crystal, system, theory, remark, d_NN of Ru [Å]
an extra Ru atom in amorphous Nb2O5, "charge +1, mean over cells' lowest sites", r²SCAN, this method missed its lab check; a learned potential made the glass; charge or spin leaves the guest in some cells, 2.00
interstitial Ru in amorphous Ta3N5, "charge state +1, ground-state site in each structural model, averaged over models", r²SCAN, this method missed its lab check; a learned potential made the glass; charge or spin leaves the guest in some cells, 2.04
interstitial Ru in amorphous LaAlO3, "charge state +3, ground-state site in each structural model, averaged over models", r²SCAN, this method missed its lab check; a learned potential made the glass, 1.94
extra Ru atom in amorphous fluorosilicate glass (SiOF) with 7% F, "charge state -1, ground-state site in each structural model, averaged over models", r²SCAN, this method missed its lab check; the glass is a bond-switching model, 1.97
interstitial Ru in amorphous Al3O3N, "charge state +2, ground-state site in each structural model, averaged over models", r²SCAN, this method missed its lab check; a learned potential made the glass, 1.97
ruthenium interstitial in methylated silica glass (SiCOH) with two methyls per three silicon atoms, "charge state 0, ground-state site in each structural model, averaged over models", r²SCAN, this method missed its lab check; the glass is a bond-switching model, 1.54